Simulation summary

Q: What does PET-MAD-S 1.6 (machine-learned potential) give for SnSi5C4Ge2 (space group P3m1, trigonal)?
A: The arithmetic mean of the Voigt and Reuss shear moduli is 78.57 GPa, the Hill-averaged Young's modulus is 197.6 GPa, the C11 is 228.0 GPa, the C12 is 66.00 GPa, the C13 is 84.84 GPa and the C33 is 314.8 GPa.